vdW-DF2 gives a (110) slab of tetragonal YHfIr2 (space group P4/mmm) (6.8 Å thick film) a work function φ of 4.3 eV. r2SCAN predicts that Ag substituting for Mg (Ag_Mg) (10-fold site) in monoclinic BaMg9Al3 (space group C2/m) (1/36 substitution) has a substitutional energy of -0.5 eV. HISS predicts that the neutral Rh vacancy (V_Rh) (site 1 of 3) in tetragonal Sr2Rh4AgSn3 (space group P-4m2) (supercell size: 30 atoms) has a DOS within ~0.4 eV of E_F of 0.362 states/eV per atom. HSE06 gives the (110) surface of TiRu2Pt2Al3 (space group P4mm) (10.9 Å film) (remark: doubtful: it includes the strain energy of another functional's geometry) a surface energy σ of 1.9 J/m^2. LDA gives a (110) slab of orthorhombic MgScZr2 (space group Pmm2) (5.1 Å thick film) a work function φ of 3.9 eV. MS0 predicts that a neutral In-on-Co antisite in InCoSb (space group F-43m) (24-atom cell, from the pure elements) (remark: doubtful: it includes the strain energy of another functional's geometry) has an E_form of 1.1 eV. r²SCAN-L gives TaTi5Fe2 (space group P-4m2) a computed energy gap of 0.0 eV. PBEsol gives a (110) slab of tetragonal Co3Ga2 (space group P4/mmm) (5.9 Å thick film) a DOS within ~0.2 eV of E_F of 0.910 states/eV per atom, a spin polarisation of the electronic states near the Fermi level of -30.95 % and a largest atomic spin magnetic moment of 1.889 μ_B. HSE06 gives rhombohedral Sc4RhPdGa2 (space group R-3m) a DOS within ~0.4 eV of E_F of 0.455 states/eV per atom. PET-MAD-S 1.6 (machine-learned potential) predicts that orthorhombic HfSnS4 (space group Imma) has a bulk elastic modulus of 44 GPa. r2SCAN gives Cu substituting for Mn (Cu_Mn) in tetragonal Sr2MnTe2F2 (space group P-4m2) (1/4 substitution) a lattice parameter a of 4.227 angstrom, a lattice constant c of 9.502 angstrom, a ⟨d_NN⟩ (dopant site, 4-fold coordination) of 2.632 angstrom and a volumetric strain based on volume per atom of -1.379 %. PET-OMAD-S (machine-learned potential) predicts that rhombohedral In5AsSb4 (space group R-3m) has an elastic stiffness constant C44 of 33.34 GPa, a ν_VRH of 0.358, a longitudinal wave velocity of the polycrystalline aggregate of 3.283 km s⁻¹, a S-wave velocity of the polycrystalline material of 1.543 km s⁻¹ and a Debye temperature from elastic constants of 173.6 K.